Computed values

PBE predicts that a neutral K vacancy (site 2 of 2) in K4Li2AsP in Amm2 (under -3% of biaxial strain in the (001) plane (on the ordered crystal's own axes), 32-atom cell, from the pure elements) has a formation energy E_f of 1.24 eV.
PET-MAD-S 1.6 (machine-learned potential) gives a V_Nb[0] center (site 3 of 4) in orthorhombic Nb₅Hf₃N₈ in Pmm2 (32-atom supercell, elemental reference states) a formation energy E_f of 2.23 eV.
PBE predicts that a neutral Cu interstitial in Pb5S4Se in C2/m (30-atom cell, from the pure elements) (remark: doubtful: it includes the strain energy of another functional's geometry) has a formation energy E_f of 1.57 eV.
SevenNet-0 (machine-learned potential) gives a V_Sr[0] center in cubic perovskite HfSrO₃ (40-atom supercell, elemental reference states) a formation energy E_f of 7.46 eV.
PBE gives a Pbᵢ[0] center in tetragonal SnPb₆Se₇ in I4/mmm (28-atom supercell, elemental reference states) (remark: doubtful) a formation energy E_f of 2.30 eV.
r2SCAN gives a V_La[0] center in hexagonal LaCl₃ (La-rich case, periodic cell with 24 atoms) a formation energy E_f of 14.18 eV.
r²SCAN+rVV10 predicts that a V_Se[0] center (site 1 of 3) in monoclinic Cr₂ZnO₂Se₂ in Cm (28-atom supercell, elemental reference states) (remark: doubtful: it includes the strain energy of another functional's geometry) has a formation energy E_f of 2.76 eV.
PBE+D3(BJ) predicts that an In_P[0] center (site 3 of 3) in monoclinic In₂PAs in Pm (24-atom supercell, elemental reference states) (remark: doubtful: it includes the strain energy of another functional's geometry) has a formation energy E_f of 2.21 eV.